First-principles data

reduced-density amorphous InGaZnO4 (ρ = 4.75 g cm⁻³), Zn atom (bonded to 4 O at 1.90 to 2.10 Å), defect-free, melt-quenched sample 4
functional: r2SCAN with semicore states
remark: such values missed their lab check; a learned potential made the glass
quadrupole coupling C_Q of ⁶⁷Zn: 16.3 MHz

In-Ga-Zn oxide (amorphous, 1:3:6 metal atomic ratio), Zn atom (bonded to 4 O; to 5 O without the defect; 1.87 Å from the defect) at an O vacancy (charge 0; the missing O was bonded to 4 Zn; nearest metals Zn at 1.6 Å, Zn at 1.7 Å, Zn at 1.8 Å, Zn at 1.9 Å and Zn at 2.7 Å)
functional: HSE06 on r2SCAN geometries
remark: such values missed their lab check; a learned potential made the glass
quadrupole coupling C_Q of ⁶⁷Zn: -15.0 MHz

amorphous Ga-Zn oxide (Ga:Zn = 1:5), Zn atom (bonded to 4 O; 2.55 Å from the defect) at an O vacancy holding two H (charge +2; as one H on metal and a hydroxyl; the missing O was bonded to 2 Ga and 1 Zn; nearest metals Ga at 1.4 Å, Zn at 1.9 Å, Ga at 2.3 Å, Zn at 3.6 Å and Zn at 3.6 Å)
functional: r2SCAN
remark: such values missed their lab check; a learned potential made the glass; includes a lasting rearrangement of the glass
quadrupole coupling C_Q of ⁶⁷Zn: 23.0 MHz
field-gradient asymmetry η: 0.28

amorphous In-Zn-O with In:Zn = 1:2, Zn atom (bonded to 4 O at 1.95 to 2.09 Å), defect-free, melt-quenched sample 1
functional: r2SCAN
remark: such values missed their lab check; a learned potential made the glass
quadrupole coupling C_Q of ⁶⁷Zn: 11.7 MHz
field-gradient asymmetry η: 0.84

amorphous Ga-Zn-O with Ga:Zn = 1:1, Zn atom (bonded to 4 O; 3.78 Å from the defect) at an O vacancy holding one H (charge +1; as H on metal; the missing O was bonded to 2 Ga and 2 Zn; nearest metals Zn at 1.6 Å, Zn at 1.9 Å, Ga at 3.1 Å, Zn at 3.1 Å and Ga at 3.2 Å)
functional: r2SCAN
remark: such values missed their lab check; a learned potential made the glass; includes a lasting rearrangement of the glass
quadrupole coupling C_Q of ⁶⁷Zn: 14.3 MHz
field-gradient asymmetry η: 0.51

In-Ga-Zn oxide (amorphous, 3:1:2 metal atomic ratio), Zn atom (bonded to 4 O at 1.97 to 2.07 Å), defect-free, melt-quenched sample 4
functional: r2SCAN with semicore states
remark: such values missed their lab check; a learned potential made the glass
quadrupole coupling C_Q of ⁶⁷Zn: 28.9 MHz

amorphous In-Zn-O with In:Zn = 1:5, Zn atom (bonded to 4 O; 1.98 Å from the defect) at an O vacancy (charge +2; the missing O was bonded to 4 Zn; nearest metals Zn at 2.0 Å, Zn at 2.4 Å, Zn at 2.4 Å, Zn at 2.5 Å and Zn at 3.2 Å)
functional: LAK on r2SCAN geometries
remark: such values missed their lab check; a learned potential made the glass; includes a lasting rearrangement of the glass; the sign means little, as η is near 1
quadrupole coupling C_Q of ⁶⁷Zn: 15.8 MHz

In-Ga-Zn oxide (amorphous, 1:2:1 metal atomic ratio), Zn atom (neighbours O at 1.91, 1.94 and 2.00 Å; H at 1.71 Å; nearest metal Ga at 2.86 Å; 1.71 Å from the defect) at an O vacancy holding two H (charge +2; as one H on metal and a hydroxyl; the missing O was bonded to 1 Ga and 3 Zn; nearest metals Zn at 1.8 Å, Zn at 1.9 Å, Zn at 2.1 Å, Ga at 2.4 Å and In at 3.4 Å)
functional: HSE06 on r2SCAN geometries
remark: such values missed their lab check; a learned potential made the glass
quadrupole coupling C_Q of ⁶⁷Zn: -17.6 MHz
field-gradient asymmetry η: 0.78

amorphous In-Zn oxide (In:Zn = 1:1), Zn atom (bonded to 4 O; 2.13 Å from the defect) at an O vacancy holding one H (charge -1; as H on metal; the missing O was bonded to 2 In and 1 Zn; nearest metals In at 1.9 Å, Zn at 2.1 Å, In at 2.2 Å, In at 3.2 Å and Zn at 3.6 Å)
functional: LAK on r2SCAN geometries
remark: such values missed their lab check; a learned potential made the glass; the structure isn't a minimum in HSE06; it may ionize in a larger cell; metals trap two of the electrons, and in HSE06 such forms are almost never as stable as charge +1
quadrupole coupling C_Q of ⁶⁷Zn: 17.6 MHz

amorphous In-Ga-Zn oxide (In:Ga:Zn = 2:1:3), Zn atom (bonded to 4 O at 1.87 to 2.16 Å), defect-free, quenched sample 1
functional: r2SCAN
remark: such values missed their lab check; a learned potential made the glass
quadrupole coupling C_Q of ⁶⁷Zn: -33.7 MHz
field-gradient asymmetry η: 0.51

amorphous In-Zn-O with In:Zn = 1:3, Zn atom (bonded to 4 O; 2.98 Å from the defect) at an O vacancy holding two H (charge 0; as two H on metals; the missing O was bonded to 3 In and 1 Zn; nearest metals In at 2.1 Å, Zn at 2.1 Å, In at 2.2 Å, In at 2.6 Å and Zn at 2.9 Å)
functional: LAK on r2SCAN geometries
remark: such values missed their lab check; a learned potential made the glass
quadrupole coupling C_Q of ⁶⁷Zn: 13.9 MHz

In-Ga-Zn oxide (amorphous, 1:1:2 metal atomic ratio), Zn atom (bonded to 4 O; 3.12 Å from the defect) at an O vacancy (charge 0; the missing O was bonded to 2 In and 1 Ga; nearest metals In at 2.0 Å, In at 2.4 Å, Ga at 2.6 Å, Zn at 3.1 Å and In at 3.8 Å)
functional: LAK on r2SCAN geometries
remark: such values missed their lab check; a learned potential made the glass
quadrupole coupling C_Q of ⁶⁷Zn: -22.0 MHz

amorphous In-Zn-O with In:Zn = 2:1, Zn atom (bonded to 5 O; 3.93 Å from the defect) at interstitial H (charge -1; as H on metal; nearest metals In at 1.9 Å, In at 2.1 Å, In at 3.6 Å, In at 3.7 Å and In at 3.8 Å)
functional: HSE06 on r2SCAN geometries
remark: such values missed their lab check; a learned potential made the glass; usually not the lowest form at this charge; the sign means little, as η is near 1
quadrupole coupling C_Q of ⁶⁷Zn: -10.6 MHz

amorphous Ga-Zn-O with Ga:Zn = 1:2, Zn atom (bonded to 4 O at 1.92 to 2.09 Å), defect-free, melt-quenched sample 2
functional: LAK on r2SCAN geometries
remark: such values missed their lab check; a learned potential made the glass
quadrupole coupling C_Q of ⁶⁷Zn: 22.6 MHz

In-Ga-Zn oxide (amorphous, 5:1:6 metal atomic ratio), Zn atom (bonded to 4 O; 3.44 Å from the defect) at interstitial H (charge -1; as H on metal; nearest metals In at 1.8 Å, Zn at 2.2 Å, Zn at 2.5 Å, Zn at 3.2 Å and In at 3.3 Å)
functional: LAK on r2SCAN geometries
remark: such values missed their lab check; a learned potential made the glass; usually not the lowest form at this charge
quadrupole coupling C_Q of ⁶⁷Zn: 40.5 MHz

amorphous In-Ga-Zn oxide (In:Ga:Zn = 2:1:2), Zn atom (bonded to 4 O; 3.04 Å from the defect) at interstitial H (charge +1; as a hydroxyl; nearest metals In at 2.6 Å, In at 2.7 Å, Zn at 2.7 Å, Zn at 2.8 Å and Zn at 3.0 Å)
functional: r2SCAN
remark: such values missed their lab check; a learned potential made the glass
quadrupole coupling C_Q of ⁶⁷Zn: -21.8 MHz
field-gradient asymmetry η: 0.88